DFT results

We ran rev-vdW-DF2 on the activated complex for oxygen diffusion into the (0001) face of Ti<sub>5</sub>Si<sub>3</sub> terminated by silicon and titanium (O coverage 2.1 atoms/nm², between the most stable surface site and the most stable subsurface site up to 2.15 Å deep) and found that its signed vertical distance of O above the clean slab's top atoms is -0.11 Å, its shortest O–Ti distance is 1.86 Å and its AIM atomic charge q_O is -1.26 e.

We ran HSE06 on a substitutional iridium impurity at the titanium site (Ir<sub>Ti</sub>) in tetragonal perovskite TiPbO<sub>3</sub> (remark: spin-orbit coupling matters here, and is left out; less sure for a partly filled d or f shell; the host's gap is unsure) and found that its (+1/+2) double donor level above the valence band is 0.43 eV, its (+1/+2) double donor level below the conduction band is 2.68 eV, its (0/+1) donor level above the valence band is 1.10 eV, its (0/+1) donor level below the conduction band is 2.02 eV, its (-1/0) acceptor level above the valence band is 1.38 eV and its (-1/0) acceptor level below the conduction band is 1.74 eV.

We ran r2SCAN on InAlP<sub>2</sub> (P-4m2) at a substitutional Zn doping level of 1.4×10²¹/cm³ (12.5% of In positions) (ordered alloy, neutral dopants in a periodic supercell, undoped r2SCAN lattice parameters, without SOC) (remark: the same calculation in HSE06 missed its lab check) and found that its calculated ΔE<sub>g</sub> on doping (host-like band edges) is 0.001 eV.

We ran r2SCAN with semicore states on a Zn atom (bonded to 4 O at 1.86 to 1.98 Å) in amorphous InGaZnO_x (In/Ga/Zn molar ratio 5/1/6) (pristine structure from quench run 5) (remark: such values missed their lab check; a learned potential made the glass) and found that its electric quadrupole interaction constant C_Q(⁶⁷Zn) is -13.9 MHz.

When the recoil ejection of SiI from the surface of Si(100)-(2×1), with one H on each dimer atom, then modified (H replaced by I: 0.8 per nm²) (kick along the outward normal to the group SiI as a whole, which has 3 Si-Si bonds to the surface and whose Si lies 2.29 Å below the highest atom, 1.18 nm² cell at 0 K, one trajectory after a recoil of 33.0 eV) is calculated with r2SCAN molecular dynamics, the Δz(SiI, t = 8.33 fs) is 0.530 Å, the Δz(SiI, t = 16.8 fs) is 1.06 Å, the Δz(SiI, t = 25.36 fs) is 1.57 Å, the Δz(SiI, t = 34.02 fs) is 2.07 Å, the Δz(SiI, t = 42.8 fs) is 2.57 Å and the Δz(SiI, t = 51.72 fs) is 3.07 Å.

When the niobium–strontium complex (Nb<sub>Hf</sub>–Sr<sub>Hf</sub>) in monoclinic HfO<sub>2</sub> (space group P2<sub>1</sub>/c) (charge 0, spin 1/2, about C1 symmetry, nucleus: Sr with 7 O at 2.33 to 2.47 Å, part of the defect, 2.37 Å from the atom with the most spin) is calculated with HSE06 (remark: this charge is never the stable one; the isotropic part lacks core polarization), the isotropic ⁸⁷Sr hyperfine coupling constant is -16.6 MHz and the ⁸⁷Sr anisotropic hyperfine coupling b (A∥ = a + 2b) is -5.39 MHz.

When the gas-phase ion-pair formation e⁻ + LaCl2(NHtBu) → LaCl(NHtBu)⁺ + Cl⁻ + e⁻ is calculated with PBE0-D3(BJ)//ωB97X-D3(BJ) (remark: not checked against measurements), the thermodynamic threshold energy at 0 K is 6.82 eV.

We ran r2SCAN on polar Pca2₁ ZrO<sub>2</sub> containing Tb on 18.8% of cation sites together with compensating O-site vacancies on 4.69% of O sites (no applied stress, one SQS realization with cell contents Zr<sub>26</sub>Tb<sub>6</sub>O<sub>61</sub>) (remark: the polar phase is strongly distorted; a more distorted form of the stress-free polar phase is lower) and found that its orientationally averaged static dielectric constant, clamped cell is 28.5, its low-frequency dielectric constant along [100], the long axis, at constant strain is 23.7, its ε<sub>22</sub>(0), electronic plus ionic, at fixed strain is 27.4 and its clamped static relative permittivity along the polar axis c is 34.4.

When a substitutional silver impurity at the aluminum site (Ag<sub>Al</sub>) in alpha-Al<sub>2</sub>O<sub>3</sub> (space group R-3c) (μ<sub>tot</sub>(q = 0) = 2 μB, μ<sub>tot</sub>(q = -1) = 1 μB) is calculated with r2SCAN (remark: this method missed its lab check), the (-1/0) acceptor level above the valence band is 2.40 eV and the (-1/0) acceptor level below the conduction band is 4.75 eV.

We ran HSE06 on the calcium–titanium complex (Ca<sub>Al</sub>–Ti<sub>Al</sub>) in AlN (lowest formation energy configuration for each q) (remark: not checked against measurements) and found that its min eig(P<sub>ij</sub>), elastic dipole tensor, q = +1, E<sub>F</sub> − E<sub>VBM</sub> = 0 (positive for expansion) is 17.4 eV, its elastic dipole tensor, middle principal component, q = +1, E<sub>F</sub> at VBM, positive if the defect expands the lattice is 18.9 eV and its largest elastic dipole eigenvalue at charge +1, Fermi energy at the valence-band maximum (positive if the lattice expands) is 21.4 eV.

When one impact of a neutral 35 eV Ar atom on Si0.5Ge0.5(100)-(2×1), with one Cl on each dimer atom (incident along the normal, aimed at a point 0.1 Å from the highest atom, which is Cl, on a line that passes 0.10 Å from Cl 2.0 Å above the top and 0.75 Å from Ge at the top, slab at 0 K) is calculated with r2SCAN molecular dynamics (remark: not checked against measurements; a longer run might end differently; one trajectory, not a mean), the count of broken slab bonds among the remaining atoms after relaxation is 8 and the number of new slab bonds among the atoms that stay, after relaxing is 13.

When Cl adsorbed on the Si-terminated (112) surface of tetragonal WSi<sub>2</sub> with 14.5 preadsorbed F atoms per nm² (cell cross-section 1.24 nm^2) is calculated with rev-vdW-DF2 (remark: the surface itself rearranges; the layer rearranges into a lower form than its reference; the layer has a lower arrangement that the search missed; may include a further rebuilding of the surface), the total net Bader charge summed over the adsorbate atoms is -0.64 e, the change in work function due to adsorption is -0.04 eV and the highest-frequency harmonic mode of the adsorbate is 322 cm⁻¹.

We ran r2SCAN+rVV10 on Si-Sn co-doped m-ZrO<sub>2</sub> (P21/c), 3.12 cat% Si and 3.12 cat% Sn (no applied stress, one SQS realization with cell contents Zr<sub>30</sub>SiSnO<sub>64</sub>) and found that its monoclinic angle is 99.6 ° and its volume per cation is 35.17 Å^3.

When the magnesium–hydrogen complex (Mg<sub>Ga</sub>–H<sub>i</sub>) in GaAs (lowest formation energy configuration for each q) is calculated with HSE06 (remark: the pair may not be bound; it may have changed its form; a charge isn't stable at this strain), the E<sub>v</sub>-referenced 0/-2 charge-state transition energy at +2% biaxial strain in the (001) plane, most favourable orientation is 1.206 eV.

We ran DD-PBE0 on HSE06 geometries on a complex of a substitutional germanium impurity at the silicon site and a substitutional vanadium impurity at the silicon site in 4H-SiC (space group P6<sub>3</sub>mc) (4H polytype, charge 0, spin 1/2, on the hexagonal site of Si and the quasi-cubic site of Si, about Cs symmetry, nucleus: Ge with 4 C at 1.95 to 1.97 Å, part of the defect, 3.14 Å from the atom with the most spin) (remark: the isotropic part lacks core polarization) and found that its a<sub>iso</sub>(⁷³Ge) is -0.49 MHz and its ⁷³Ge axial hyperfine parameter b (defined by A∥ = a + 2b) is 0.17 MHz.

When the fluorine–hydrogen complex (F<sub>N</sub>–H<sub>i</sub>) in GaN (μ<sub>tot</sub>(q = +3) = 0 μB, μ<sub>tot</sub>(q = +2) = 1 μB) is calculated with r2SCAN (remark: one charge is never the lowest (negative U); the pair isn't bound at some charges; one vibration describes it poorly; from an extrapolated curve; such barriers missed their lab check, and real ones can be far lower), the classical electron capture barrier at charge +3 from the configuration coordinate diagram is 0.08 eV, the Marcus barrier for electron capture in charge state +3 is 0.10 eV and the hole capture barrier from Marcus theory (initial charge state +2) is 0.21 eV.